| formula | space group | system | method | remark | formation energy [eV] |
|---|---|---|---|---|---|
| BiSn4Te5 | #166 | neutral Bi on the Te site (BiTe) (site 1 of 3), 30-atom cell, from the pure elements | DFT (PBEsol) | doubtful: it relaxed to a cell whose proportions differ from the given one's by over 8% | 0.4 |
| Ge8SSe3Te4 | #6 | neutral Ge vacancy (VGe) (site 5 of 8), 32-atom cell, from the pure elements | r2SCAN+rVV10 | - | 0.5 |
| AgGa4Ir3Sr2 | #115 | neutral Ir vacancy (VIr) (4-fold site), 30-atom cell, from the pure elements | r2SCAN+D3(BJ) | doubtful: it includes the strain energy of another functional's geometry | 1.2 |
| Ag2BiCl6Li | #146 | neutral Ag vacancy (VAg) (site 2 of 2), 30-atom cell, from the pure elements | DFT (r2SCAN) | - | 1.2 |
| Ag2Pd9Sc | #123 | neutral Ag vacancy (VAg), 24-atom cell, from the pure elements | DFT (PBEsol) | - | 1.6 |
| ScNiAlO4 | Imma | neutral O vacancy (4-fold site), 28-atom cell, from the pure elements | DFT (PBEsol) | not the ground state | 5.7 |
| Y3ZrRh4 | P4/mmm | neutral Zr vacancy, 32-atom cell, from the pure elements | hybrid DFT (HSE06) | doubtful: it includes the strain energy of another functional's geometry | 3.3 |
| C4Ta3Zr | #139 | neutral Ta vacancy (VTa) (site 2 of 2), 32-atom cell, from the pure elements | PET-OMat-S (machine-learned potential) | - | 4.5 |
| As2Ga6InP5 | #160 | neutral Ga vacancy (VGa) (site 3 of 6), 42-atom cell, from the pure elements | DFT (r2SCAN) | doubtful | 2.3 |
| CsCuF3 | #140 | neutral F vacancy (VF) (6-fold site), 30-atom cell, from the pure elements | DFT-LDA | doubtful: it includes the strain energy of another functional's geometry | 3.2 |
| La3LuO6 | R-3 | neutral La-on-Lu antisite (site 1 of 2), 40-atom cell, from the pure elements | SevenNet-l3i5 (machine-learned potential) | - | 0.7 |
| PtCu6Zn | P4/mmm | neutral Cu vacancy (site 2 of 2), 32-atom cell, from the pure elements | hybrid DFT (HSE06) | doubtful: it includes the strain energy of another functional's geometry | 1.0 |